Calculated properties

With DD-RSH-CAM, we obtain for cubic monocalcium silicate perovskite a calculated E_g^dir of 8.827 eV.
With DFT-r2SCAN, we obtain for Ga₃Al₃Sb₂PAs₃ (space group Cm) a m_h* (harmonic average over directions) of 0.193 mₑ.